[r²SCAN] CeIrPH in P4/nmm, No. 129: formation energy = -1.01 eV per atom
[HSE06] GeAs2 in Pbam, No. 55, carriers: holes: hole mass in HSE06, in the lightest direction = 0.33 mₑ, hole mass in HSE06, in the heaviest direction = 1.09 mₑ, assured density-of-states mass of the holes in HSE06 = 0.82 mₑ, complexity factor of the holes in HSE06 = 2.0, assured complexity factor of the holes in HSE06 = 1.7, least vertical distance from the holes' band to the next, near its edge, in HSE06 = 0.00 eV
[r²SCAN] Y4C5 in Pmc21: bulk modulus = 107 GPa
[r²SCAN] Fe6Ga in C2/m, No. 12: largest atomic moment = 2.71 μB, magnetisation = 2.13 T, size of the spin polarisation at Fermi level = 32 %, lead of parallel spins over the best other order = 108 meV per magnetic atom
[RPBE] (1 1 1)-oriented L12 Pd3Au surface, slab: large: adsorption energy of OH by RPBE = 0.96 eV, adsorption energy of OOH by RPBE = 4.11 eV, adsorption energy of OH less that of OOH by RPBE = -3.147 eV
[the RPA on parting layers (on PBEsol's orbitals, with r²SCAN+rVV10's spacing and relaxation)] AlTeI in Pnma, No. 62: exfoliation energy by the RPA = 10.8 meV/Å²
[r²SCAN] V2Cr2C3 in Cmcm, (131) surface: surface energy = 2.23 J/m²
[the study of adsorption in the RPA (on RPBE's orbitals and structures)] Mg2Zr3Pd3 in P63/mcm, (10-10) surface: energy of CO on one atom less that at its best other site, in the RPA = 0.49 eV, energy of H on one atom less that at its best other site, in the RPA = 0.04 eV
[r²SCAN] K2GeAs2 in Ibam, No. 72: bulk modulus = 22 GPa
[r²SCAN] (10-10)-oriented ZrTa2AlC2 surface in P6_3/mmc, No. 194 (remark: on (10−10), with the saddle 0.41 eV below the gas): barrier to splitting gaseous H2O in r2SCAN = 0.00 eV
[RPBE] (1 1 1)-oriented AuCu3-type MgPd3 surface: adsorption energy of O by RPBE = 1.01 eV, adsorption energy of CO by RPBE = -1.61 eV, adsorption energy of O less that of CO by RPBE = 2.616 eV
[r²SCAN] Al3O3N in R-3m, No. 166: formation energy = -2.77 eV per atom
[PET-OMAD, anharmonic (SCPH), on a structure that the potential relaxed and DFT didn't] WMoB in Fmmm, temperature: 300: lowest static frequency in the superlattice at 300 K by SCPH in a learned potential = 20 cm⁻¹, static frequency of the softest mode that doubles the cell at 300 K by SCPH in a learned potential = 101 cm⁻¹, anharmonicity σ, with zero-point motion, at 300 K by SCPH in a learned potential = 0.16, vibrational free energy at 300 K by SCPH in a learned potential = 15.2 meV per atom, anharmonicity σ, without zero-point motion, at 300 K by SCPH in a learned potential = 0.15
[r²SCAN] Nb3SiC in Cmcm: surface energy of the lowest termination of the easiest face = 1.95 J/m², work function of the lowest termination of the easiest face = 4.33 eV
[r²SCAN] (3 1 0)-oriented GaRuO4 surface in I4_1md, No. 109 (remark: may be polar): surface energy = 1.24 J/m²
[r²SCAN] (3 3 1)-oriented Cd4SeS3 surface in P-43m, No. 215: surface energy = 0.56 J/m²
[a learned potential, on slabs that it relaxed and DFT didn't] CuFeO3 in P-1, No. 2: mean surface energy of the equilibrium shape, from slabs that a learned potential relaxed and DFT didn't = 0.76 J/m², share of the equilibrium shape on its main form of face, from slabs that a learned potential relaxed and DFT didn't = 35 %, flatness of the equilibrium shape, from slabs that a learned potential relaxed and DFT didn't = 1.74, elongation of the equilibrium shape, from slabs that a learned potential relaxed and DFT didn't = 1.13, sphericity of the equilibrium shape, from slabs that a learned potential relaxed and DFT didn't = 0.84
[r²SCAN] La3BeAlS7 in P6_3, No. 173: net magnetic moment = 0.00 μB per atom
[HSE06] La3BiO6 in P2_1/m, No. 11: theoretical least direct gap = 4.09 eV, theoretical band gap with spin-orbit coupling = 4.04 eV, density = 6.50 g/cm³, energy above competing phases = 6 meV/atom
[r²SCAN] Mg4PdGa in I422, (332) surface: surface energy = 0.95 J/m²
[HSE06+D3] SrZn2P2 in P-3m1, No. 164: formation energy = -0.84 eV per atom
[r²SCAN] Cu2HgSnTe3Se in Cm: formation energy = -0.22 eV per atom
[HSE06] In6TeO12 in R-3: theoretical band gap = 2.87 eV
[HSEsol] KTiTaO5 in Pnma, No. 62: theoretical band gap = 4.83 eV